According to r²SCAN shifted to the HSE06 gap, Mg1 O8 S2 Zn1 in P2_1/c has a direct-transition absorption onset at α = 1 × 10⁴ cm⁻¹ of 7.71 eV, a theoretical offset of the absorption onset above the band gap of 0.83 eV, a direct-transition absorption onset at α = 10 × 10⁴ cm⁻¹ of 8.28 eV, an absorption coefficient at 589 nm from direct transitions of 0.00 per μm and an ideal solar cell efficiency η (thickness L = 0.5 μm, direct absorption) of 0.0 %.